Calculated properties

- orthorhombic CaMgSi (#62), P$_\text{Si}$ defect, in the growth limit that most favours this defect: r2SCAN with HSE06 band edges formation energy with Fermi level in mid gap 0.31 eV
- Ag6SiO4(SeO4) (I41/amd), Sr on Ag's site, site 8e at 0 0.25 0.11, in equilibrium with the phases into which the crystal would decompose: r2SCAN with HSE06 band edges formation energy with Fermi level in mid gap 1.70 eV